At the DFT-r2SCAN level, hexagonal ThZn2 (space group P6/mmm) shows an interband contribution to ε2 at 3 eV of 6.4 and an interband contribution to ε2 at 5 eV of 7.3. According to r²SCAN+rVV10, Ag2GeTe3 (space group Imm2) has a partial DOS of Ag 4d states at EF per eV and Ag atom of 0.066, a partial DOS of Ge 4s states at EF per eV and Ge atom of 0.056, a partial DOS of Ge 4p states at EF per eV and Ge atom of 0.095, a partial DOS of Te 5s states at EF per eV and Te atom of 0.007 and a partial DOS of Te 5p states at EF per eV and Te atom of 0.23. According to DFT-HSE06, rhombohedral HgMgS2 (space group R3m) has a calculated bandgap of 1.69 eV. At the DFT-r2SCAN level, tetragonal MgTiZr2 (space group P4/mmm) shows a Zr–Ti nearest-neighbor distance of 3.00 Å and a shortest Mg–Mg distance of 3.04 Å.